Calculated properties

mBEEF predicts that a Si dopant on an Al site (Si_Al) (next to 3 Ir, 2 Ni and 3 Rh) in Al3NiRhIr (P3m1) (1 in 18) (remark: doubtful: it includes the strain energy of another functional's geometry) has a substitution energy of 1.05 eV.
AM05 gives a Pb dopant on an In site (Pb_In) (site 5 of 7) in In7P6Sb (Cm) (1 in 21) (remark: doubtful: it includes the strain energy of another functional's geometry) a substitution energy of 1.24 eV.
hybrid DFT (HSE06) gives a Zn dopant on an Al site (Zn_Al) (13-fold site) in Al16Ir7Ti6 (Fm-3m) (1 in 16) a substitution energy of 1.25 eV.
DFT-PBEsol gives Ga substituting for In in Nb3In (Pm-3n) (1 in 8) a substitution energy of -0.79 eV.
MACE-MPA-0 (machine-learned potential) gives a Mg dopant on a Mo site (Mg_Mo) (15-fold site) in Mo5Si3 (C2/c) (1 in 20) a substitution energy of 0.89 eV.
DFT (r2SCAN) gives an As dopant on a N site (As_N) (site 2 of 3) in alpha-P3N5 (C2/c) (1 in 20) a substitution energy of 3.53 eV.
DFT-PBEsol gives a Cu dopant on a Zn site (Cu_Zn) (site 1 of 2) in ordered Cd0.4Zn0.6O (Imm2) (1 in 9) a substitution energy of 2.57 eV.
MACE-MPA-0 (machine-learned potential) gives an In dopant on a Sc site (In_Sc) (site 2 of 3) in Sc3Se2 (Pnma) (1 in 24) a substitution energy of 1.13 eV.